Computed values

compound & system & theory & remark & ionisation energy (mean of both faces) [eV] & electron affinity (mean of both faces) [eV] & calculated band gap (counting any surface states) [eV] \\
\hline
vacuum-separated HfO$_2$ (100) slab containing 6 cation layers and constructed from the monoclinic structure (space group P21/c) & bare surfaces & HSE06 on r2SCAN+rVV10 geometries & not checked against measurements; the k-mesh can miss a band edge & 8.27 & 3.02 & 5.25 \\